DFT results

AM05 gives Cs4 K2 Rb2 S1 Se3 (space group Fmm2, orthorhombic) (remark: doubtful: it includes the strain energy of another functional's geometry) an alloy formation enthalpy from the P-4m2 parent compounds Cs2KRbS2 and Cs2KRbSe2 of 1.568 meV per atom.